When a free-standing (011) slab of polar orthorhombic (Pca21) HfO2 with 8 cation layers (polar c axis, 3 NH substituting for O per face in a 37 Å² surface cell) is calculated with LDA on r2SCAN+rVV10 geometries (remark: not checked against measurements; includes the effect of the field from its faces' net charge; the bare film is only metastable; it may have no barrier to the lower form; only metastable), the energy change from the bare film (per O replaced by NH, taking up NH3 and giving off H2O, negative if favorable) is 0.893 eV.